crystal & symmetry & system & method & mean linear thermal expansion coefficient from 300 to 1600 K by molecular dynamics with a universal interatomic potential [×10⁻⁶ K⁻¹] \\
\hline
MgHfZr2N4 & P4/mmm & temperature: 1600 & PET-MAD, by classical dynamics & 9.3 \\
Tc9Al8Ge10 & I4mm & temperature: 1600 & PET-MAD, by classical dynamics & 10.7 \\